LAK predicts that CsBe4P3 in P4/mmm has an enthalpy of formation of -0.42 eV atom⁻¹.
SG4 gives NbWB2 in Pmc21, no. 26 an enthalpy of formation of -0.68 eV atom⁻¹.
DFT (PBEsol) gives Fr2CdH4 in I4/mmm, no. 139 an enthalpy of formation of -0.09 eV atom⁻¹.
r2SCAN meta-GGA gives CsYIn2Cl6 in R3, no. 146 an enthalpy of formation of -1.90 eV atom⁻¹.
HSE06 hybrid DFT predicts that ScZn2 in Fd-3m, no. 227 (remark: doubtful: it includes the strain energy of another functional's geometry) has an enthalpy of formation of -0.35 eV atom⁻¹.
AM05 predicts that Pb2CdSeSTe in Cm, no. 8 (remark: doubtful: it includes the strain energy of another functional's geometry) has an enthalpy of formation of -0.42 eV atom⁻¹.
DFT (PBEsol) gives Ir4PdAuZn6 in I4/mmm, no. 139 an enthalpy of formation of -0.23 eV atom⁻¹.
r2SCAN meta-GGA gives WVS3Te in P3m1 (remark: doubtful: it includes the strain energy of another functional's geometry) an enthalpy of formation of -0.73 eV atom⁻¹.